Q: What does r2SCAN+U give for potassium silver cobalt fluoride (K₂AgCoF₆) [P1̄]?
A: The average Bader charge of K is 0.90 e, the average Bader charge of Ag is 0.85 e, the average Bader charge of Co is 1.93 e and the average Bader charge of F is -0.77 e.

Task: estimate the r2SCAN+rVV10 result for C₁₀H₈N₂O [P1̄].
Answer: compression modulus 11 GPa

Q: What does r²SCAN give for PbCu₃TeO₇ [Pnma]?
A: The net magnetic moment μ is 0.00 μB/atom.

Q: What does r2SCAN+rVV10 shifted to the HSE06 gap give for sodium tungsten sulfide (Na₂WS₄) [I4̄2m]?
A: The static refractive index n(0) is 2.33, the clamped-ion dielectric permittivity ε(∞) is 5.44, the RI at 589 nm is 2.70, the static electronic birefringence is 0.003, the refractive-index anisotropy at 589 nm is 0.045 and the direct absorption edge (α = 1 μm⁻¹) is 2.16 eV.